tetragonal Nb2S (space group P4/nmm) was studied in HSEsol, where its calculated E_g equals 0.00 eV.
Within SOGGA11, rhombohedral Ni3IrY2 (space group R-3m) is found to have a calculated E_g of 0.00 eV.
tetragonal In2Au5Ag (space group I4/mmm) was studied in HSE06 (remark: doubtful: it relaxed to a cell whose proportions differ from the given one's by over 8%), where its calculated E_g equals 0.00 eV.
Within PBEsol, orthorhombic Al2GaInP4 (space group Amm2) is found to have a calculated E_g of 1.29 eV.